First-principles data

- monoclinic PbAl<sub>2</sub>TiO<sub>6</sub> [C2/c, #15], neutral hydrogen interstitial, 40-atom host supercell: hybrid DFT (HSE06) calculated widest gap near the Fermi level 3.422 eV, calculated gap between filled and empty levels 1.257 eV, net spin moment of the cell 1 μB, largest spin moment on one atom 0.166 μB
- ScPdSi [Pnma], (001) surface, 11.2 Å film: DFT (r2SCAN) density of states within about 0.2 eV of the Fermi level 0.679 states/eV per atom
- Rb2AsOF5 [I4mm]: DFT (PBEsol) elastic constant C44 8.18 GPa, Poisson's ratio (Hill average) 0.315, longitudinal speed of sound in a polycrystal 2.789 km/s, transverse speed of sound in a polycrystal 1.450 km/s, elastic Debye temperature 186.3 K
- tetragonal MgAg<sub>2</sub>TiSe<sub>4</sub> [I-4, #82], neutral selenium vacancy, 32-atom host supercell: r2SCAN+rVV10 calculated widest gap near the Fermi level 1.381 eV, calculated gap between filled and empty levels 1.381 eV